{"compound": "orthorhombic CdVCrO4", "space_group": "Cmcm", "method": "r2SCAN", "largest spin moment on one atom [μB]": 3.730}
{"compound": "InGa3Te4", "space_group": "P3m1", "method": "PET-MAD-S 1.6+D3(BJ) (machine-learned potential)", "remark": "without LO-TO splitting", "top optical phonon [cm-1]": 291}